Computed values

Q: What does r²SCAN give for Dy2O3 (space group P-3m1) (at 600 K)?
A: The median free path (heat carriers) is 5.4 nm, the median speed (heat carriers) is 3.1 km/s and the median lifetime (heat carriers) is 2.1 ps.